First-principles data

| compound | space group | case | functional | result |
|---|---|---|---|---|
| Pb₂HfSnO₆ | P4mm, #99 | +0.5% isotropic strain within the (001) plane | GGA-PBEsol | relative change in the (001) interplanar spacing -0.374 % |
| CsCr₂P₂ | I4/mmm, #139 | - | PET-OMat-S (machine-learned potential) | formation energy from the elements -0.41 eV per atom |